Calculated properties

## Mo2Si8TiZr [Pm]
DFT-r2SCAN results
E_form: -0.34 eV atom⁻¹

## MnSb2V4 [I4/mcm]
DFT-PBE results
E_form: -0.09 eV atom⁻¹

## F4MgNi [Cmmm]
DFT-PBE results
E_form: -2.63 eV atom⁻¹

## Fe4O5Pt [P2/m]
PBE+U results
E_form: -1.26 eV atom⁻¹

## GeRu2Si [P21/m]
DFT-PBE results
remark: doubtful: it includes the strain energy of another functional's geometry
E_form: -0.37 eV atom⁻¹

## O4SiSn [Cmmm]
DFT-r2SCAN results
E_form: -2.23 eV atom⁻¹

## Ag2Au9CuIn3 [P3m1]
DFT-PBEsol results
remark: doubtful: it includes the strain energy of another functional's geometry
E_form: 0.02 eV atom⁻¹

## SSeSn [I212121]
DFT-PBE results
E_form: -0.31 eV atom⁻¹